Relaxed structures from a DFT study of the P vacancy at the P core of the perfect 60° dislocation in InP (F-43m)

They can include metastable forms and reference structures, such as a clean host or a free molecule. Learned potentials proposed many of the starting structures, and made any amorphous part.

The defect in the dipole's cell (In288P287, charge +2, net moment 1 μB), relaxed in r2SCAN:
575
Lattice="19.6787 -20.5315 -0.9592 23.5939 20.5315 0.4259 0 0 16.707" pbc="T T T"
P 25.758 -0.476 -0.319
P 23.937 -3.853 -0.037
In 19.061 -2.983 -0.016
In 26.35 -2.993 -0.033
P 21.717 -7.263 0.135
In 24.123 -6.415 0.11
P 16.704 -3.868 0.099
P 31.58 -3.572 0.107
P 21.515 -17.538 0.188
In 16.812 -16.699 0.248
In 23.964 -16.656 0.18
P 24.134 -14.092 0.216
In 19.347 -13.251 0.25
In 26.575 -13.257 0.236
P 26.643 -10.673 0.206
In 21.781 -9.825 0.202
In 29.075 -9.804 0.244
P 29.094 -7.193 0.161
In 16.897 -6.42 0.231
In 31.521 -6.227 0.21
P 16.957 -14.145 0.315
P 19.383 -10.693 0.254
In 12.034 -3.114 0.281
In 14.616 -9.838 0.42
In 34.211 -2.894 0.409
P 12.24 -10.705 0.532
P 14.536 -7.294 0.471
In 9.827 -6.59 0.614
P 42.15 -0.477 0.559
In 37.487 0.429 0.601
P 7.419 -7.322 0.733
P 35.012 -0.419 0.684
P 9.784 -4.087 0.754
P 38.004 2.952 0.756
In 5.36 -2.932 0.899
In 33.45 4.065 0.936
In 35.857 7.305 0.884
P 6.077 -0.445 1.038
P 33.441 6.573 0.994
In 1.323 0.461 1.068
P 31.092 3.181 1.068
In 31.019 10.688 1.089
In 8.611 0.338 1.226
P 9.184 2.882 1.184
In 28.662 7.352 1.17
P 28.623 9.878 1.195
P 11.764 6.257 1.316
P 26.313 6.421 1.306
P 14.206 9.82 1.283
P 21.486 9.808 1.347
In 16.645 10.669 1.34
In 23.885 10.688 1.304
P 23.955 13.244 1.335
P 16.726 13.25 1.334
In 26.348 14.147 1.281
In 11.722 3.629 1.363
In 26.45 3.877 1.365
P 19.113 6.385 1.405
In 14.182 7.211 1.354
In 21.522 7.249 1.382
In 19.174 14.087 1.364
P 19.403 16.649 1.424
P 26.551 16.698 1.366
In 21.86 17.538 1.417
P 16.851 2.957 1.503
P 24.108 2.956 1.488
In 19.273 3.827 1.509
P 14.866 -0.525 1.632
P 29.318 -0.423 1.732
In 17.275 0.417 1.687
In 24.539 0.427 1.74
P 22.174 -0.468 1.766
In 22.684 -2.995 2.031
In 31.426 0.854 2.018
P 20.302 -3.861 2.072
P 27.682 -3.806 2.092
In 30.124 -2.896 2.133
P 25.376 -7.249 2.211
In 20.503 -6.416 2.221
In 27.799 -6.384 2.231
In 15.457 -3.03 2.156
P 17.939 -17.581 2.33
In 20.353 -16.667 2.283
P 20.524 -14.108 2.334
In 22.937 -13.236 2.307
P 22.992 -10.671 2.294
P 30.276 -10.724 2.349
In 18.201 -9.837 2.349
In 25.413 -9.823 2.288
P 18.123 -7.286 2.298
P 32.732 -7.167 2.322
In 15.813 -13.272 2.415
P 15.829 -10.737 2.449
In 35.206 -6.392 2.461
In 13.304 -6.343 2.536
P 35.397 -3.815 2.505
In 11.052 -9.88 2.63
P 13.09 -3.753 2.563
In 37.917 -2.997 2.559
P 11 -7.357 2.703
P 38.579 -0.492 2.685
In 41.034 0.42 2.659
In 6.312 -6.411 2.84
In 34.055 0.676 2.811
P 6.459 -3.874 2.942
In 8.841 -2.998 2.863
In 36.95 3.914 2.858
P 34.558 3.159 2.999
P 37.012 6.441 2.952
P 9.924 -0.708 3.101
P 2.468 -0.435 3.142
In 4.936 0.456 3.131
In 32.262 7.385 3.096
P 5.477 2.989 3.219
In 29.918 4.049 3.169
P 29.872 6.559 3.245
P 32.226 9.902 3.163
In 7.979 3.803 3.271
P 8.095 6.381 3.292
In 27.454 10.735 3.296
In 10.549 7.195 3.38
In 25.117 7.282 3.398
P 17.855 9.796 3.433
P 25.076 9.832 3.384
In 13.003 10.744 3.356
In 20.279 10.657 3.435
P 20.361 13.222 3.449
P 27.508 13.276 3.35
In 22.778 14.104 3.429
P 13.085 2.803 3.52
P 27.647 3.01 3.459
P 15.435 6.353 3.464
P 22.736 6.393 3.472
In 17.872 7.223 3.485
P 23.007 16.661 3.496
In 25.422 17.585 3.456
P 20.515 2.961 3.614
In 15.557 3.781 3.569
In 22.901 3.84 3.564
P 18.546 -0.468 3.806
In 13.916 0.397 3.761
In 20.929 0.423 3.814
In 28.081 0.5 3.784
P 25.762 -0.473 3.864
P 23.941 -3.85 4.146
In 19.074 -2.989 4.132
In 26.354 -2.99 4.147
P 16.729 -3.902 4.215
In 23.969 -16.665 4.35
P 21.718 -7.261 4.318
P 29.092 -7.193 4.337
In 24.125 -6.412 4.289
P 31.578 -3.572 4.282
P 21.518 -17.539 4.365
In 16.81 -16.697 4.429
P 24.135 -14.098 4.394
In 26.576 -13.262 4.418
In 19.344 -13.249 4.427
P 19.383 -10.69 4.437
P 26.642 -10.677 4.385
In 21.781 -9.823 4.382
In 29.073 -9.804 4.422
In 16.92 -6.453 4.387
In 31.519 -6.227 4.386
P 16.955 -14.144 4.498
In 14.629 -9.897 4.524
P 14.566 -7.364 4.497
In 34.208 -2.895 4.585
P 12.237 -10.71 4.696
P 42.169 -0.476 4.737
In 9.834 -6.565 4.818
In 37.479 0.43 4.778
P 7.425 -7.307 4.92
In 12.031 -3.078 4.894
P 35.006 -0.418 4.86
P 38.002 2.951 4.933
P 9.745 -4.054 4.964
In 5.363 -2.934 5.019
In 8.658 0.284 5.058
In 33.448 4.061 5.109
In 35.853 7.301 5.051
P 6.112 -0.459 5.19
In 1.353 0.455 5.247
P 31.091 3.177 5.243
P 33.438 6.569 5.166
P 9.194 2.842 5.348
In 28.663 7.356 5.345
In 31.022 10.701 5.265
P 28.627 9.883 5.371
In 26.348 14.148 5.444
In 26.449 3.877 5.541
P 11.765 6.246 5.481
P 26.314 6.422 5.482
In 14.18 7.206 5.54
P 14.206 9.815 5.458
P 21.485 9.806 5.522
In 16.644 10.666 5.517
In 23.885 10.687 5.477
P 16.727 13.248 5.51
P 23.955 13.244 5.506
In 19.175 14.087 5.541
P 26.553 16.699 5.522
In 11.721 3.617 5.564
P 19.111 6.382 5.583
In 21.52 7.247 5.557
P 19.41 16.649 5.602
In 21.87 17.539 5.597
P 16.854 2.936 5.681
P 24.106 2.956 5.664
In 19.27 3.824 5.683
P 14.977 -0.572 5.896
P 22.153 -0.466 5.944
P 29.32 -0.424 5.909
In 17.345 0.402 5.882
In 24.525 0.425 5.916
P 20.285 -3.853 6.248
In 22.672 -2.993 6.208
In 31.426 0.853 6.201
P 27.684 -3.806 6.27
In 15.573 -3.097 6.315
In 30.126 -2.897 6.311
P 25.378 -7.247 6.389
In 20.494 -6.409 6.399
In 27.8 -6.383 6.408
P 17.94 -17.583 6.506
In 20.353 -16.664 6.456
P 20.521 -14.106 6.51
In 22.934 -13.235 6.479
P 22.992 -10.67 6.471
P 30.275 -10.731 6.523
In 18.19 -9.836 6.528
In 25.412 -9.821 6.463
P 18.113 -7.282 6.483
P 32.731 -7.168 6.497
In 15.807 -13.253 6.592
P 15.809 -10.712 6.622
In 35.204 -6.393 6.635
In 13.427 -6.714 6.655
P 13.377 -4.22 6.676
P 35.395 -3.815 6.679
In 37.914 -2.998 6.732
In 11.031 -9.923 6.803
In 41.03 0.419 6.826
P 11.013 -7.409 6.874
P 38.576 -0.492 6.857
In 6.264 -6.463 7.022
In 34.057 0.678 6.99
In 36.95 3.917 7.033
P 6.291 -3.926 7.129
In 8.658 -3.176 7.079
P 11.627 -1.204 7.051
P 37.01 6.445 7.124
P 34.558 3.161 7.174
P 9.507 -0.751 7.264
P 2.518 -0.437 7.32
In 5.007 0.448 7.302
In 29.914 4.04 7.344
In 32.252 7.364 7.271
P 32.206 9.878 7.338
P 5.48 2.987 7.396
In 7.981 3.766 7.425
P 29.863 6.549 7.42
P 8.101 6.356 7.465
In 10.551 7.186 7.549
In 13.002 10.742 7.53
In 27.439 10.713 7.472
P 27.466 13.25 7.527
P 27.642 3.004 7.635
P 15.444 6.352 7.638
P 22.73 6.388 7.649
In 25.112 7.273 7.574
P 17.86 9.8 7.61
P 25.062 9.821 7.559
In 20.283 10.661 7.612
P 20.368 13.226 7.625
In 22.786 14.108 7.603
In 25.455 17.587 7.631
P 13.104 2.838 7.68
In 15.554 3.771 7.743
In 22.896 3.837 7.741
In 17.872 7.227 7.663
P 23.029 16.665 7.672
P 20.511 2.96 7.791
In 13.564 0.31 7.854
P 18.538 -0.466 8.028
P 25.756 -0.476 8.037
In 20.922 0.425 8.008
In 28.076 0.495 7.958
P 23.936 -3.851 8.321
In 19.087 -2.986 8.333
In 26.35 -2.993 8.323
P 16.744 -3.888 8.449
P 21.515 -17.538 8.537
In 23.964 -16.656 8.52
P 21.714 -7.26 8.493
P 29.092 -7.194 8.514
In 24.122 -6.413 8.465
P 31.579 -3.573 8.46
In 16.809 -16.696 8.602
P 24.133 -14.092 8.566
In 26.576 -13.262 8.581
In 19.342 -13.249 8.605
P 19.379 -10.69 8.613
P 26.642 -10.677 8.557
In 21.778 -9.822 8.557
In 29.074 -9.804 8.595
In 16.922 -6.441 8.58
In 31.52 -6.228 8.562
In 12.066 -3.255 8.622
P 16.952 -14.142 8.67
In 14.643 -9.929 8.752
P 14.594 -7.405 8.772
In 34.21 -2.895 8.762
P 12.24 -10.723 8.87
P 42.162 -0.473 8.904
In 9.822 -6.608 8.98
P 35.009 -0.418 9.037
In 37.483 0.43 8.954
P 7.411 -7.331 9.089
P 9.768 -4.099 9.117
P 38.002 2.953 9.108
In 35.852 7.29 9.229
In 5.358 -2.933 9.257
In 33.447 4.056 9.286
P 33.436 6.562 9.343
P 6.158 -0.457 9.401
In 1.341 0.458 9.396
P 31.09 3.172 9.418
In 31.013 10.679 9.444
In 8.708 0.359 9.457
P 9.228 2.891 9.539
In 28.659 7.346 9.524
P 28.617 9.872 9.548
P 14.209 9.823 9.633
In 26.344 14.147 9.631
In 11.778 3.646 9.736
In 26.447 3.873 9.718
P 11.773 6.266 9.66
P 26.309 6.417 9.659
In 14.192 7.216 9.71
In 21.519 7.246 9.735
P 21.484 9.806 9.699
In 16.648 10.672 9.692
In 23.883 10.686 9.655
P 23.951 13.243 9.686
P 16.728 13.253 9.685
In 19.176 14.09 9.715
P 26.548 16.7 9.722
P 24.104 2.954 9.841
P 19.111 6.381 9.76
P 19.408 16.651 9.774
In 21.867 17.541 9.762
P 16.847 2.951 9.859
In 19.266 3.821 9.862
P 14.835 -0.535 10.029
P 22.163 -0.468 10.121
P 29.316 -0.427 10.085
In 17.228 0.406 10.055
In 24.53 0.425 10.093
P 20.298 -3.856 10.439
P 27.68 -3.809 10.447
In 22.681 -2.994 10.391
In 31.425 0.847 10.373
In 15.493 -3.024 10.492
In 30.123 -2.9 10.487
In 20.351 -16.665 10.632
P 22.988 -10.669 10.648
In 25.411 -9.824 10.638
P 25.374 -7.249 10.566
In 20.5 -6.411 10.581
In 27.798 -6.386 10.585
P 17.936 -17.576 10.686
P 20.52 -14.106 10.689
In 22.934 -13.235 10.657
P 30.277 -10.721 10.699
In 18.196 -9.836 10.71
P 18.121 -7.283 10.668
P 32.734 -7.165 10.674
In 15.814 -13.281 10.781
P 15.829 -10.747 10.826
In 13.358 -6.536 10.822
In 35.207 -6.39 10.812
P 13.208 -4.001 10.764
P 35.399 -3.812 10.857
In 37.919 -2.995 10.909
In 11.043 -9.926 10.975
P 11.002 -7.412 11.046
P 38.58 -0.489 11.034
In 41.036 0.423 11.003
In 6.285 -6.448 11.198
In 34.055 0.674 11.166
In 36.948 3.911 11.212
P 6.395 -3.907 11.316
In 8.796 -3.167 11.274
P 37.01 6.439 11.303
In 4.93 0.471 11.447
P 34.556 3.157 11.353
In 32.254 7.362 11.447
P 2.47 -0.435 11.478
In 29.915 4.035 11.52
P 32.213 9.876 11.514
P 9.64 -0.746 11.645
P 5.475 2.997 11.563
In 7.974 3.803 11.611
P 8.1 6.382 11.637
P 29.864 6.544 11.597
In 27.442 10.72 11.649
In 10.555 7.199 11.727
P 25.066 9.824 11.737
In 13.005 10.746 11.706
P 27.483 13.26 11.705
P 27.642 3.002 11.812
P 15.449 6.371 11.816
P 22.732 6.389 11.825
In 17.878 7.236 11.839
In 25.113 7.275 11.751
P 17.861 9.807 11.786
In 20.283 10.663 11.788
P 20.362 13.226 11.801
In 22.778 14.106 11.781
P 23.003 16.662 11.848
In 25.416 17.586 11.808
P 13.129 2.839 11.856
In 15.557 3.796 11.919
In 22.897 3.837 11.917
P 20.512 2.963 11.967
In 13.663 0.312 12.138
In 28.077 0.493 12.137
P 18.526 -0.458 12.17
P 25.757 -0.477 12.215
In 20.912 0.423 12.168
P 23.936 -3.852 12.505
In 19.056 -2.978 12.495
In 26.35 -2.994 12.502
In 24.121 -6.414 12.645
P 16.707 -3.877 12.593
P 31.58 -3.573 12.635
P 21.517 -17.539 12.712
In 23.965 -16.659 12.698
P 24.135 -14.094 12.741
P 26.643 -10.675 12.734
In 21.778 -9.823 12.739
P 21.713 -7.26 12.678
P 29.093 -7.194 12.69
In 16.908 -6.43 12.748
In 31.521 -6.227 12.739
In 16.809 -16.694 12.789
In 26.577 -13.259 12.764
In 19.342 -13.247 12.785
P 19.378 -10.688 12.799
In 29.076 -9.805 12.774
P 16.951 -14.139 12.87
In 14.629 -9.893 12.905
P 14.564 -7.363 12.894
In 12.111 -3.333 12.95
In 34.211 -2.894 12.938
P 11.501 -0.854 12.885
P 12.239 -10.719 13.05
P 42.164 -0.475 13.082
In 37.483 0.431 13.131
In 9.809 -6.662 13.165
P 35.009 -0.418 13.215
P 7.395 -7.354 13.27
P 9.787 -4.17 13.326
P 38.002 2.954 13.289
In 5.331 -2.946 13.402
In 35.854 7.294 13.407
In 33.448 4.058 13.464
P 33.437 6.564 13.521
P 5.977 -0.441 13.567
In 8.434 0.407 13.596
In 1.344 0.458 13.583
P 31.091 3.174 13.597
In 31.006 10.66 13.618
P 9.183 2.892 13.71
In 28.655 7.338 13.699
P 28.609 9.862 13.725
P 11.764 6.263 13.833
P 26.305 6.412 13.836
P 14.207 9.826 13.811
In 23.884 10.687 13.832
In 26.338 14.144 13.804
In 11.75 3.635 13.879
In 26.445 3.869 13.895
P 19.117 6.393 13.936
In 14.185 7.218 13.884
In 21.524 7.251 13.912
P 21.485 9.809 13.876
In 16.647 10.673 13.869
P 23.948 13.243 13.861
P 16.728 13.253 13.864
In 19.176 14.09 13.894
P 26.527 16.696 13.884
In 21.865 17.54 13.948
P 16.86 2.963 14.032
P 24.101 2.951 14.018
In 19.273 3.835 14.038
P 19.406 16.651 13.954
In 17.317 0.426 14.244
P 14.966 -0.515 14.268
P 22.15 -0.468 14.293
P 29.321 -0.425 14.262
In 24.522 0.42 14.267
P 20.269 -3.851 14.608
P 27.685 -3.808 14.623
In 22.66 -2.995 14.564
In 31.428 0.85 14.553
P 25.379 -7.249 14.741
In 15.534 -3.018 14.68
In 30.127 -2.898 14.664
In 20.357 -16.668 14.81
In 22.939 -13.238 14.833
P 22.995 -10.673 14.823
In 25.415 -9.823 14.816
P 18.097 -7.269 14.846
In 20.484 -6.406 14.757
In 27.801 -6.385 14.762
P 17.944 -17.587 14.86
P 20.526 -14.11 14.862
P 30.276 -10.728 14.879
In 18.182 -9.824 14.888
P 32.731 -7.167 14.852
In 15.801 -13.231 14.963
P 15.795 -10.684 15.013
In 13.405 -6.614 15.028
In 35.205 -6.392 14.99
P 13.314 -4.109 15.014
P 35.395 -3.815 15.034
In 37.914 -2.997 15.087
In 11.04 -9.93 15.16
P 11.02 -7.42 15.231
P 38.579 -0.493 15.211
In 41.034 0.416 15.179
In 34.059 0.679 15.346
In 6.266 -6.465 15.372
In 8.699 -3.188 15.405
In 36.95 3.92 15.391
P 6.319 -3.928 15.48
P 11.508 -0.98 15.499
P 34.558 3.163 15.532
P 37.01 6.45 15.485
In 32.255 7.362 15.627
P 9.366 -0.706 15.697
P 2.455 -0.433 15.68
In 4.909 0.475 15.689
P 5.465 2.999 15.75
In 29.915 4.039 15.699
P 32.212 9.875 15.693
In 7.965 3.795 15.797
P 8.096 6.377 15.82
P 29.864 6.547 15.775
In 27.439 10.713 15.827
In 10.552 7.188 15.906
In 25.113 7.273 15.929
P 25.063 9.821 15.915
In 13.003 10.744 15.885
P 27.467 13.25 15.881
P 13.116 2.92 16.031
P 27.643 3.003 15.989
P 15.452 6.382 15.99
P 22.732 6.389 16.003
In 17.881 7.243 16.015
P 17.863 9.812 15.964
In 20.286 10.666 15.966
P 20.366 13.229 15.98
In 22.784 14.108 15.961
P 23.014 16.664 16.029
In 25.434 17.584 15.996
P 20.514 2.963 16.145
In 15.574 3.811 16.091
In 22.899 3.838 16.095
In 13.562 0.411 16.213
In 28.078 0.494 16.311
P 18.555 -0.461 16.367
In 20.934 0.427 16.361
